Crystal & Symmetry & Case & measured & Functional & Remark & Result \\
\hline
ordered Hf0.5Ti0.5CoCuAl & P-4m2 & - & - & rev-vdW-DF2 & - & DOS near E$_F$ (about ±0.4 eV) 0.718 states/eV per atom \\
monoclinic In$_4$Ga$_4$N$_7$As & Pm, No. 6 & cadmium replacing gallium (Cd$_{\mathrm{Ga}}$) (site 2 of 4), 25% Cd substitution & - & DFT-PBEsol & - & DOS near E$_F$ (about ±0.4 eV) 0.106 states/eV per atom \\
Rh$_4$Pd & - & thin (001)-oriented layer, ~14 Å slab cut parallel to the {110} planes of the cubic parent structure & - & DFT-HSE06 & - & work function Φ 4.78 eV \\
tetragonal Ni$_9$Ge$_2$As & P4/mmm, No. 123 & neutral arsenic vacancy (V$_{\mathrm{As}}$), vs. pure elements, 48 atoms/cell & - & MACE-MPA-0 (machine-learned potential) & - & energy of formation 2.07 eV \\
LaSF & P-6m2 & (11-20) surface, 4.1 Å film & - & vdW-DF-cx & doubtful: it includes the strain energy of another functional's geometry & surface energy 0.70 J/m2 \\
Ti5Se4 & I4/m & (101) surface, 12.9 Å film & - & DFT-r2SCAN & - & average nearest-neighbor distance 2.548 Å; z$_{max}$ − z$_{min}$ of the slab's atomic positions 11.77 Å; shortest nearest-neighbor distance 2.423 Å \\
hexagonal Nb$_4$C$_2$SiGe(11-20) surface & P-6m2, No. 187 & 8.0-Å-thick slab & - & DFT-r2SCAN & - & DOS near E$_F$ (about ±0.2 eV) 0.454 states/eV per atom \\
monoclinic YFeF$_6$ & C2/m, No. 12 & - & - & DFT-HSE06 & - & magnetic moment per atom 0.62 μB/atom \\
Be2SeTe & I-42d & - & - & DFT-r2SCAN & - & a-axis length 5.418 Å; length of lattice vector c 10.82 Å; ρ$_{calc}$ 4.696 g/cc; average nearest-neighbor distance 2.305 Å; average distance from Be to its 4 nearest neighbors 2.348 Å \\
monoclinic InRhBr$_6$ & C2, No. 5 & - & - & sX-LDA & - & calculated band-gap energy 2.92 eV \\
monoclinic Mn$_2$TiS$_4$ & Cm, No. 8 & - & - & DFT-HSE06 & - & DOS near E$_F$ (about ±0.2 eV) 0.109 states/eV per atom; spin polarisation of the electronic states near the Fermi level -14.35 %; highest spin magnetic moment among all atomic sites 3.843 μ_B \\
monoclinic InGa$_5$AlSb$_7$ & Cm, No. 8 & tin replacing antimony (Sn$_{\mathrm{Sb}}$) (site 4 of 7), substituted fraction x = 1/21 & - & DFT-r2SCAN & - & a-axis length 7.574 Å; b 4.377 Å; length of lattice vector c 25.23 Å; average bond length at the dopant site (4 nearest neighbors) 2.664 Å; relative change in volume per atom -0.128 % \\
TiV & P4/nmm & (001) surface, 6.4 Å film & - & DFT-r2SCAN & - & calculated band-gap energy 0.00 eV \\
trigonal CdHgZnS$_3$ & P3m1, No. 156 & neutral interstitial fluorine atom (F$_{\mathrm{i}}$), vs. pure elements, 24 atoms/cell & - & DFT-PBEsol & - & energy of formation -1.22 eV \\
trigonal LaCuIn & P31m, No. 157 & tin replacing indium (Sn$_{\mathrm{In}}$), substituted fraction x = 1/9 & - & BLYP & doubtful: it includes the strain energy of another functional's geometry & substitution energy E$_{sub}$ -0.12 eV \\
tetragonal IrCo$_2$Pt(1 0 0) surface & P4/nmm, No. 129 & 7.4-Å-thick slab & - & MS-PBEl & - & work function Φ 4.98 eV \\
monoclinic K$_2$PbSSe(0 1 0) surface & P2$_1$/m, No. 11 & 8.6-Å-thick slab & - & optB88-vdW & - & E$_{vac}$ − E$_{CBM}$ 1.44 eV \\
8H-ZnS & - & niobium replacing zinc (Nb$_{\mathrm{Zn}}$) (site 2 of 4), substituted fraction x = 1/24 & - & BEEF-vdW & doubtful: it includes the strain energy of another functional's geometry & substitution energy E$_{sub}$ 2.63 eV \\
L12 MnPt$_3$ & Pm-3m, No. 221 & - & ordered moment = 3.64 μB (Cu3Au type, for Mn, ordered state) & rMS-RPBEl & - & DOS near E$_F$ (about ±0.4 eV) 0.716 states/eV per atom; spin polarisation of the electronic states near the Fermi level 25.40 %; highest spin magnetic moment among all atomic sites 3.905 μ_B \\
Y$_3$PtIn$_3$Sn$_2$ & - & thin (10-10)-oriented layer, ca. 13 Å thick, in the ordered crystal's own setting, outermost Sn sites occupied by Ge & - & DFT-PBEsol & - & DOS near E$_F$ (about ±0.2 eV) 0.391 states/eV per atom \\
rhombohedral La$_3$Ag$_2$Al$_7$ & R-3m, No. 166 & neutral aluminum-on-silver antisite (Al$_{\mathrm{Ag}}$), vs. pure elements, 48 atoms/cell & - & DFT-r2SCAN & - & energy of formation 0.27 eV \\
trigonal Y$_3$Ag$_2$Al & P-3m1, No. 164 & - & - & DFT-r2SCAN & - & E$_{form}$ -0.39 eV/atom \\
orthorhombic BaNb$_2$O$_6$(1 0 0) surface & Pbam, No. 55 & 9.1-Å-thick slab & - & DFT-HSE06 & - & IP 6.81 eV \\
cubic BaPdP & P2$_1$3, No. 198 & neutral palladium-on-phosphorus antisite (Pd$_{\mathrm{P}}$), vs. pure elements, 24 atoms/cell & - & DFT-r2SCAN & - & energy of formation 1.97 eV \\
orthorhombic Ti$_2$PtAl$_3$(1 0 0) surface & Cmmm, No. 65 & 9.5-Å-thick slab & - & rMS-RPBEl & - & DOS near E$_F$ (about ±0.2 eV) 0.632 states/eV per atom \\
orthorhombic In$_7$N$_2$PAs$_4$ & Imm2, No. 44 & neutral arsenic vacancy (V$_{\mathrm{As}}$) (site 4 of 4), vs. pure elements, 28 atoms/cell & - & MACE-MPA-0 (machine-learned potential) & - & energy of formation 1.53 eV \\
trigonal ordered Al$_{0.5}$Ga$_{0.5}$N & P3m1, No. 156 & - & - & DFT-PBEsol & - & V/N 10.9 Å3/atom \\
cubic Mg$_2$RuH$_6$ & Fm-3m, No. 225 & neutral ruthenium vacancy (V$_{\mathrm{Ru}}$), 72-atom supercell & - & DFT-PBEsol & - & total spin moment per cell 2 μ_B; highest spin magnetic moment among all atomic sites 0.206 μ_B \\
tetragonal Ti$_2$ZnGa & P4/mmm, No. 123 & - & - & DFT-r2SCAN & - & a-axis length 4.002 Å; length of lattice vector c 3.823 Å \\
rhombohedral HfSn$_3$S$_7$Se & R3m, No. 160 & neutral sulfur vacancy (V$_{\mathrm{S}}$) (site 1 of 3), vs. pure elements, 24 atoms/cell & - & optB86b-vdW & doubtful: it includes the strain energy of another functional's geometry & energy of formation 1.58 eV \\
cinnabar-type HgSe & P3221 & Bi substituting for Hg, 1 in 12 & - & DFT-PBEsol & - & substitution energy E$_{sub}$ 0.33 eV \\
tetragonal CoPtPdNi(1 0 0) surface & I-4m2, No. 119 & 5.6-Å-thick slab & - & DFT-HSE06 & - & DOS near E$_F$ (about ±0.2 eV) 0.283 states/eV per atom; highest spin magnetic moment among all atomic sites 2.562 μ_B \\